DFT results

amorphous SiO2 with 4.1 OH per nm², reaction O-H* + AlMe3 → O-AlMe2* + CH4 (first ligand exchange), 1.45 nm² cell by HSE06-D3(BJ)//r²SCAN+rVV10 with a ωB97M-V cluster correction (remark: r2SCAN+rVV10 missed its lab check on barriers; one patch of a glass that a learned potential made) => transition-state energy above the adsorbed reactants 0.31 eV, relative energy of the TS (separated reactants = 0) -0.80 eV, reverse barrier from the adsorbed products 1.78 eV
stepped silicon (001)-(2×1) surface, nonrebonded SB edge structure, all other surface sites capped by H, reaction SiH3Cl(g) → SiH3* + Cl* (dissociative adsorption) at two neighbouring atoms of a step's edge (bare Si and bare Si), surface supercell of 4.73 nm² by rev-vdW-DF2//r²SCAN+rVV10 (remark: r2SCAN+rVV10 missed its lab check on barriers; a spin crossing wasn't calculated) => transition-state energy relative to the adsorbed state 0.14 eV, saddle-point energy relative to the separated reactants -0.16 eV, activation energy for the back reaction 2.18 eV, overall barrier height, largest energy difference between any state and a later, higher one 0.14 eV
H-passivated Si(001)-2×1, reaction GeCl2(g) + H* → GeHCl2* (insertion in a surface bond) at a surface Ge atom next to Si, simulation cell of area 2.36 nm² by rev-vdW-DF2//r²SCAN+rVV10 (remark: not checked against measurements) => transition-state energy above the adsorbed reactants 1.19 eV, relative energy of the TS (separated reactants = 0) 0.57 eV, backward energy barrier 1.46 eV, largest energy rise from any state to any later state along the reaction coordinate 1.19 eV
hydroxylated α-Al2O3(0001) surface (15.3 bridging OH nm⁻²), reaction O-HfCl3* + H2O → O-HfCl2(OH)* + HCl (co-reactant's ligand exchange; following O-H* + HfCl4 → O-HfCl3* + HCl; the grafted Hf is bonded to one O and two OH of the surface), surface supercell of 1.37 nm² by rev-vdW-DF2//r²SCAN+rVV10 (remark: r2SCAN+rVV10 missed its lab check on barriers) => transition-state energy relative to the adsorbed state 0.70 eV, saddle-point energy relative to the separated reactants -0.03 eV, reverse barrier from the adsorbed products 0.15 eV, overall kinetic barrier for reaction and desorption (largest cumulative climb between any state and a later one) 1.08 eV
(0001) surface of β-Si3N4 with 6.0 OH and 6.0 NH groups per square nanometre, reaction Ru(PhEt)(Et-chd) → Ru(PhEt)* + Et-chd (Ru(PhEt)(Et-chd) = (1-ethyl-1,4-cyclohexadiene)(ethylbenzene)ruthenium), supercell area of 1.50 nm² by HSE06-D3(BJ)//r²SCAN+rVV10 (remark: r2SCAN+rVV10 missed its lab check on barriers; a lower path may exist; from a constrained structure, not a true saddle; the slab has a lower form) => ΔE‡ (from the adsorbed state) 2.67 eV, ETS − E(separated reactants) 1.71 eV
clean TiN(100) surface, reaction [C2H5O]* + Ru(PhEt)(Et-chd) → [C2H5O]Ru(PhEt)* + Et-chd (Ru(PhEt)(Et-chd) = (1-ethyl-1,4-cyclohexadiene)(ethylbenzene)ruthenium) at a full inhibitor layer of ethanol (bound by EtOH → C2H5O* + ½ H2; 6.7 per nm²), less one molecule per cell,, supercell area of 1.78 nm² by rev-vdW-DF2//r²SCAN+rVV10 (remark: not checked against measurements; from a constrained structure, not a true saddle; its electronic state is in doubt) => ΔE‡ (from the adsorbed state) 4.29 eV